First-principles data

* Mn₂Mo₃Pt₂Ni₃ (#123), -1% (110) biaxial strain: DFT (PBEsol) volume 13.1 Å³/atom